We ran r²SCAN on C on N's site with added H near the interface of Al2O3 on GaN(0001) (4.1 Å inside GaN from interface 1, Al2O3/GaN on the (0001) Ga face) (remark: one site in one model; not checked against measurements) and found that its H binding energy, EF at the valence band top of GaN, reference interstitial H 5.1 Å into GaN, positive when bound is 0.68 eV, its binding energy (bound if positive) versus interstitial H at a depth of 5.1 Å in GaN, Fermi energy at mid-gap of GaN is 1.06 eV and its H binding energy, interstitial reference 5.1 Å into the GaN (positive = bound), n-type limit with EF at the GaN CBM is 0.83 eV.